Simulation summary

* trigonal ordered Mg0.5Zn0.5O (P3m1, No. 156), P3m1 order with 50% unlike pairs: PBE total energy minus that of the P3m1 configuration in which 33% of pairs are unlike -2.717 meV per atom